crystal & space group & case & functional & remark & result \\
\hline
SrAu5 & P6/mmm & - & DFT-r2SCAN & - & DOS at the Fermi level 0.339 states/eV per atom \\
MoW3 & Fm-3m & on the lattice of TaW3 & PW91 & doubtful: the k-mesh, or the interpolation on it, may be too coarse & DOS at the Fermi level 0.557 states/eV per atom; average electron speed at the Fermi level 4.615 10⁵ m/s \\
V4Al2CO & P-3m1 & - & SCAN & - & DOS at the Fermi level 0.556 states/eV per atom \\
PbRu$_{2}$ZrO$_{6}$ & P4/mmm & - & rVV10 & doubtful & DOS at the Fermi level 0.643 states/eV per atom \\
MgCoAu & Amm2 & - & DFT-r2SCAN & - & DOS at the Fermi level 0.469 states/eV per atom; spin polarization near the Fermi level -33.70 %; largest on-site spin moment 1.923 μB \\
PbCdHgSn$_{2}$S$_{5}$ & I4mm & - & DFT-PBE & - & DOS at the Fermi level 0.177 states/eV per atom \\
Pd$_{5}$AgSn$_{2}$ & Pmm2 & at 2.5 GPa & DFT (LDA) & - & DOS at the Fermi level 0.404 states/eV per atom \\
A15 V$_{3}$Ga & - & at 16 GPa & rSCAN & - & DOS at the Fermi level 1.813 states/eV per atom \\
Al & - & - & RPBE & - & DOS at the Fermi level 0.407 states/eV per atom; average electron speed at the Fermi level 14.41 10⁵ m/s \\
Au3Pd3Sn2 & Pm & - & DFT-PBE & - & DOS at the Fermi level 0.415 states/eV per atom \\
C54 TiGe$_{2}$ & Fddd & - & DFT-r2SCAN & doubtful & DOS at the Fermi level 0.331 states/eV per atom \\
BiInSb2Te6 & R3m & - & PBE+D3(BJ) & - & DOS at the Fermi level 0.023 states/eV per atom \\